rev-vdW-DF2 gives adsorbed SiH3SiH2 on the Co/Si-terminated (100) surface of CoSi at a cyclopentadienyl precoverage of 1.9 nm⁻² (slab cell with a surface area of 1.56 nm²) (remark: this method missed its lab check on clean surfaces; the clean surface's cell may differ in width) a change in adsorption energy from the clean surface (positive if weaker) of -0.01 eV. r²SCAN+rVV10 predicts that a Ta atom (in C8H24N4Ta; bonded to 4 N, and to W of the surface) of the adsorbed product of the step Ta(NMe2)5 → Ta(NMe2)4* + NMe2* on bare W(110) (coverage 0.88 per nm²) (remark: the product may have lower forms) has a shortest bond length Ta-N of 2.05 Å, a longest bond length Ta-N of 2.15 Å, a bond length Ta-W (to the surface) of 2.82 Å and a height above the adsorbate-free surface's top heavy atom of 2.6 Å. r²SCAN with HSE06 band edges predicts that the Sn_{Sb} defect in ordered AlSb0.125As0.875 (space group F-43m, #216) (ordered phase of the alloy, optimal growth conditions for incorporation, chemical potentials of 0 eV (Sn) and -0.54 eV (Sb) relative to their elemental references) (remark: not checked against measurements) has a formation energy with Fermi level at valence band top (charge 0) of 1.29 eV, a formation energy with Fermi level at valence band top (charge -1) of 2.10 eV and a formation energy with Fermi level in mid gap of 1.28 eV. ωB97M-V//ωB97X-D3(BJ) gives the gas-phase dissociative electron attachment e⁻ + CrCp(CO)(NO) → Cr(CO)(NO) + Cp⁻ (remark: not checked against measurements; spin-contaminated) a thermochemical threshold energy at 0 K of 1.84 eV.